When the As2PO5(OH) homobilayer is calculated with r2SCAN+rVV10 (remark: this method failed a lab check: normal stiffness), the perpendicular interlayer spring constant per unit area (k_⊥) is 44.9 GPa/nm.

We ran r2SCAN+rVV10 on the Pt2SbTe2 homobilayer and found that its perpendicular interlayer spring constant per unit area (k_⊥) is 86.4 GPa/nm, its interlayer shear force constant per unit area is 49.3 GPa/nm and its interlayer distance between facing atomic planes is 2.608 Å.

We ran r2SCAN+rVV10 on the Zr5P2S4 homobilayer and found that its perpendicular interlayer spring constant per unit area (k_⊥) is 57.5 GPa/nm, its interlayer shear force constant per unit area is 16.3 GPa/nm and its interlayer distance between facing atomic planes is 2.928 Å.

We ran r2SCAN+rVV10 on bilayer AsI3 (remark: this method failed a lab check: normal stiffness) and found that its perpendicular interlayer spring constant per unit area (k_⊥) is 25.1 GPa/nm.

We ran r2SCAN+rVV10 on the AgInP2Se6 homobilayer and found that its perpendicular interlayer spring constant per unit area (k_⊥) is 43.6 GPa/nm, its interlayer shear force constant per unit area is 16.9 GPa/nm and its interlayer distance between facing atomic planes is 3.187 Å.

When the TiOBr homobilayer is calculated with r2SCAN+rVV10 (remark: this method failed a lab check: normal stiffness), the perpendicular interlayer spring constant per unit area (k_⊥) is 42.3 GPa/nm.

When bilayer CoI2 is calculated with r2SCAN+rVV10 (remark: this method failed a lab check: normal stiffness), the perpendicular interlayer spring constant per unit area (k_⊥) is 37.8 GPa/nm.

When bilayer TiVS4 is calculated with r2SCAN+rVV10, the perpendicular interlayer spring constant per unit area (k_⊥) is 71.6 GPa/nm, the interlayer shear force constant per unit area is 25.2 GPa/nm and the interlayer distance between facing atomic planes is 2.913 Å.

We ran r2SCAN+rVV10 on the Nb3TeCl7 homobilayer (remark: this method failed a lab check: normal stiffness) and found that its perpendicular interlayer spring constant per unit area (k_⊥) is 54.3 GPa/nm.

When bilayer antimony is calculated with r2SCAN+rVV10 (remark: this method failed a lab check: normal stiffness), the perpendicular interlayer spring constant per unit area (k_⊥) is 74.5 GPa/nm.

We ran r2SCAN+rVV10 on the SrCl2O4 homobilayer (remark: this method failed a lab check: normal stiffness) and found that its perpendicular interlayer spring constant per unit area (k_⊥) is 59.5 GPa/nm.

We ran r2SCAN+rVV10 on bilayer PdI2O6 (remark: this method failed a lab check: normal stiffness) and found that its perpendicular interlayer spring constant per unit area (k_⊥) is 147.0 GPa/nm.

When bilayer SiP is calculated with r2SCAN+rVV10 (remark: this method failed a lab check: normal stiffness), the perpendicular interlayer spring constant per unit area (k_⊥) is 37.5 GPa/nm.

We ran r2SCAN+rVV10 on bilayer VNi2Te2 and found that its perpendicular interlayer spring constant per unit area (k_⊥) is 57.4 GPa/nm, its interlayer shear force constant per unit area is 17.0 GPa/nm and its interlayer distance between facing atomic planes is 3.388 Å.

When the V2O5 homobilayer is calculated with r2SCAN+rVV10 (remark: this method failed a lab check: normal stiffness), the perpendicular interlayer spring constant per unit area (k_⊥) is 130.5 GPa/nm.

We ran r2SCAN+rVV10 on the Ta2PdTe6 homobilayer and found that its perpendicular interlayer spring constant per unit area (k_⊥) is 52.9 GPa/nm, its interlayer shear force constant per unit area is 21.4 GPa/nm and its interlayer distance between facing atomic planes is 2.614 Å.